DFT results

crystal & space group & case & functional & remark & result \\
\hline
orthorhombic AlYBa$_2$O$_5$ & Imma, no. 74 & - & DFT-PBEsol & - & lowest optical phonon at the zone centre (negative if imaginary) -75.15 cm⁻¹; mean electronic relative permittivity 3.961; long-wavelength refractive index (mean over directions) 1.990 \\
tetragonal PbGeP$_2$ & I$\bar{4}$2d, no. 122 & - & rev-vdW-DF2 & doubtful: the gap is so narrow that the bands may be crossed or inverted & computed band gap 0.13 eV \\
tetragonal PdZr$_2$H$_2$ & I4/mmm, no. 139 & - & SevenNet-0 (machine-learned potential) & - & lowest optical phonon at the zone centre (negative if imaginary) 77.11 cm⁻¹ \\
orthorhombic SnCaSSe & Pmm2, no. 25 & - & DFT-PBEsol & - & shear modulus (Hill average) 28.19 GPa; Young's modulus (Hill average) 71.19 GPa; Poisson's ratio (Hill average) 0.263; longitudinal speed of sound in a polycrystal 4.382 km/s; transverse speed of sound in a polycrystal 2.486 km/s; elastic Debye temperature 283.1 K \\
CdHg2Zn2Se5 & R3m & - & DFT-PBEsol & - & lowest optical phonon at the zone centre (negative if imaginary) 18.83 cm⁻¹ \\
tetragonal NiPtCo$_2$Cu$_2$ & P4/mmm, no. 123 & (001) in-plane biaxial strain of +1% & EAM (force field) & - & energy relative to the unstrained cell 0.846 meV/atom; mean in-plane stress, positive in tension 1.127 GPa \\
orthorhombic Co$_4$Ca$_2$B$_4$ON & Cmmm, no. 65 & ε_[100] = -2.4%, uniaxial & CHGNet 0.3.0 (machine-learned potential) & - & lowest optical phonon at the zone centre (negative if imaginary) -82.47 cm⁻¹ \\
CdHg5Te6 & P3m1 & -1.6% uniaxial strain along [0001] & DFT (r2SCAN) & - & lattice constant a 4.671 Å; lattice constant c 22.39 Å; density 7.384 g/cm³; mean distance to the nearest neighbour 2.835 Å; shortest distance from Te to its first shell of neighbours 2.828 Å; longest distance from Te to its first shell of neighbours 2.843 Å \\